Q: What does r2SCAN+rVV10//rev-vdW-DF2 give for bond scission in Rh(CH2CHCH2)3* to give Rh(CH2CHCH2)2* and CH2CHCH2* on Rh(111) with a pre-existing CO adlayer of density 7.6 nm⁻² (1.57 nm² of surface per periodic cell) (remark: the same calculation in rev-vdW-DF2 missed its lab check on clean surfaces' barriers; an adsorbed state may be short-lived; the path may rise further; only an estimate, as no saddle converged; the slab's lower magnetic state isn't used)?
A: The activation barrier from the adsorbed reactant is 0.33 eV.

Task: estimate the HSE06 ΔSCF on r2SCAN+rVV10 geometries result for an N atom (in C11H24N3Zr; bonded to H, 2 C and Zr; donating an H bond to O) of reacted ZrCp(NMe2)3 (turned into C11H24N3Zr (with H from the slab, on Hf and O)) on HfO2(001) (monoclinic, hydroxylated, bridging OH at 7.6 nm⁻²) (0.95 nm⁻² coverage) (remark: its lab check passed, but had no case like this; other products may be lower).
Answer: core-level N 1s binding energy (from the vacuum level of the adsorbate-free surface, calibrated to one measured line) 405.23 eV

Q: What does r2SCAN give for the nitrogen–fluorine complex (NS–FS) in 2H-molybdenum disulphide (2H polytype, at the measured lattice, charge -1, Cs symmetry, local vibrational mode: the 5th highest of 5, in a phonon gap)?
A: The share of the mode's kinetic energy (on the defect's F) is 0.66, the share of the mode's kinetic energy (on a Mo 1.99 Å from the defect's N) is 0.07, the share of the mode's kinetic energy (on a Mo 1.98 Å from the defect's N) is 0.06 and the angle of the motion from the c axis (for the defect's F) is 90 degrees.

Q: What does G0W0@ωB97X-D3(BJ)//ωB97X-D3(BJ) give for gaseous ZrCp(NMe2) (name: (cyclopentadienyl)(dimethylamido)zirconium) (remark: not checked against measurements)?
A: The binding energy of occupied level 7 (counted from the highest, with levels of like energy grouped) is 13.0 eV, the binding energy of occupied level 8 (counted from the highest, with levels of like energy grouped) is 13.1 eV, the binding energy of occupied level 9 (counted from the highest, with levels of like energy grouped) is 13.4 eV, the binding energy of occupied level 10 (counted from the highest, with levels of like energy grouped) is 13.6 eV, the binding energy of occupied level 11 (counted from the highest, with levels of like energy grouped) is 13.7 eV and the binding energy of occupied level 12 (counted from the highest, with levels of like energy grouped) is 14.9 eV.

Task: estimate the PBEsol on HSE06 geometries result for copper replacing gallium (CuGa) in zinc-blende gallium(III) phosphide (charge 0, spin 1, about C3v symmetry, nucleus: P with 1 Cu at 2.31 Å and 3 Ga at 2.34 to 2.37 Å, 2.31 Å from the atom with the most spin, mean of 3 alike) (remark: sensitive to the k-mesh).
Answer: net spin on the atom (in its Voronoi cell) 0.182 electrons

Q: What does DD-PBE0 give for O-vacancy defect in an a-Ga-Zn-O film composition of Ga:Zn = 1:5 (atomic) (150-atom model no. 7) (remark: a learned potential made the glass; not checked against measurements)?
A: The transition level below conduction band (+2/0, between each charge's most stable site) is 0.28 eV.

Q: What does HSE06 on r2SCAN geometries give for an O atom (bonded to 2 In and 1 Zn; 1.54 Å from the defect) at interstitial H (charge -1; as a hydroxyl; nearest metals In at 2.6 Å, In at 2.6 Å, In at 2.7 Å, In at 2.8 Å and In at 3.1 Å) in amorphous oxide with a metal composition of In:Ga:Zn = 10:1:1 (remark: such values missed their lab check; a learned potential made the glass; it may ionize in a larger cell; metals trap two of the electrons, and in HSE06 such forms are almost never as stable as charge +1; the sign means little, as η is near 1)?
A: The quadrupole coupling C_Q of ¹⁷O is 5.25 MHz.

Q: What does optB88-vdW//rev-vdW-DF2 give for AlH2(iPr-amd) adsorbed on Cu(111) (iPr-amd: N,N'-diisopropylacetamidinate) (remark: the same calculation in rev-vdW-DF2 missed its lab check on binding energies; some starts fell apart, so it may be short-lived)?
A: The harmonic free energy of adsorption at 10 Pa (300 °C) is -0.16 eV and the harmonic free energy of adsorption at 10 Pa (400 °C) is 0.11 eV.

Task: estimate the rev-vdW-DF2 result for SiH3SiH2SiH2 adsorbed on Si-terminated CoSi2(111) precovered with 2.7 Me-amd per nm² (1.49 nm² cell, Me-amd: N,N'-dimethylacetamidinate) (remark: this method missed its lab check on clean surfaces; a pose with a barely broken bond is lower; an adsorbed state may be short-lived; the layer has a lower arrangement that the search missed; the clean surface was searched harder than the layer; the clean surface's cell may differ in width).
Answer: change in adsorption energy from the clean surface (positive if weaker) 0.15 eV

Task: estimate the r2SCAN result for a Zn atom (bonded to 4 O; 3.52 Å from the defect) at an O vacancy holding one H (charge +1; as H on metal; the missing O was bonded to 1 Ga and 2 Zn; nearest metals Ga at 1.7 Å, Zn at 2.0 Å, Zn at 2.1 Å, Ga at 3.0 Å and Zn at 3.4 Å) in amorphous Ga-Zn-O with Ga:Zn = 1:2 (remark: not checked against measurements; a learned potential made the glass; without the cell's charged background, about 0.2 eV higher per unit of positive charge; with the core hole its sign may differ).
Answer: initial-state Zn 1s binding-energy shift (relative to its element's mean in the defect-free film) 0.09 eV and initial-state Zn 1s binding-energy shift (relative to the same atom without the defect) 0.07 eV

Q: What does PBEsol on HSE06 geometries give for the titanium–fluorine complex (TiMg–FO) in rock-salt magnesia (charge +1, spin 1, about C4v symmetry, nucleus: O with 6 Mg at 2.09 to 2.10 Å, 4.69 Å from the atom with the most spin, mean of 4 alike)?
A: The isotropic ¹⁷O hyperfine coupling a is -0.67 MHz, the axial ¹⁷O hyperfine coupling b (A∥ = a + 2b) is -0.15 MHz, the quadrupole coupling eQVzz/h of ¹⁷O is -0.02 MHz and the net spin on the atom (in its Voronoi cell) is 0.001 electrons.

Q: What does BEEF-vdW on rescaled rev-vdW-DF2 geometries give for indiffusion of atomic hydrogen at the silicon/titanium-terminated TiSi(210) surface (axes b < c < a, the most weakly bound atom of an adsorbed layer of 10.3 H atoms/nm² (10 per cell), with the others left on the surface, from its most stable site up to 2.15 Å deep to that 2.15 to 4.3 Å deep) (remark: not checked against measurements; the saddle leads to a state with another adatom moved)?
A: The overall barrier (without zero-point energy) is 0.88 eV.

Task: estimate the HISS result for the vacancy–nitrogen complex (VC–NC) in 4H-silicon carbide (one C(h) and one C(k) site, total magnetic moment 0 μB in charge state +1 and 1 μB in charge state 0, metastable configuration for charge +1) (remark: such values missed their lab check).
Answer: relaxation energy (charge +1, from the geometry of charge 0) 0.62 eV, Huang Rhys factor (charge +1, from the geometry of charge 0) 14, effective phonon energy (charge +1, along the +1/0 configuration coordinate) 40 meV, relaxation energy (charge 0, from the geometry of charge +1) 0.64 eV, Huang Rhys factor (charge 0, from the geometry of charge +1) 13 and effective phonon energy (charge 0, along the +1/0 configuration coordinate) 43 meV

Q: What does harmonic transition-state theory on r2SCAN+rVV10//rev-vdW-DF2 give for the CH2CO* fragmentation step giving CH2* + CO* on an Ir(100) slab (remark: the same calculation in rev-vdW-DF2 missed its lab check on barriers)?
A: The log10 of the forward rate constant in s⁻¹ (200 °C) is 7.9, the log10 of the forward rate constant in s⁻¹ (300 °C) is 9.0, the log10 of the forward rate constant in s⁻¹ (400 °C) is 9.8, the log10 of the backward rate constant in s⁻¹ (300 °C, per site at unit coverages) is 1.2 and the log10 of the reaction probability per collision from the gas (300 °C) is 0.0.

Q: What does HSE06-D3(BJ)//r2SCAN+rVV10 give for the reaction GeH3Cl(g) → GeH3* + Cl* (dissociative adsorption) at neighbouring atoms of two dimers in one row (bare Si and bare Si) on otherwise H-passivated Si(001)-2×1 surface (cell cross-section 2.36 nm² parallel to the surface) (remark: r2SCAN+rVV10 missed its lab check on barriers)?
A: The activation barrier (from the adsorbed state) is 0.13 eV, the transition-state energy (relative to the separated reactants) is -0.49 eV, the reverse barrier is 2.61 eV and the overall barrier (largest rise from any state to a later one) is 0.13 eV.

Task: estimate the rev-vdW-DF2 result for Al(CH3)3 adsorbed on Mo(110) already carrying 4.5 N(CH3)2 adsorbates per square nanometre (1.12 nm² of surface per periodic cell) (remark: a rough estimate, and no saddle).
Answer: energy to press the molecule through the layer, relative to the gas 0.73 eV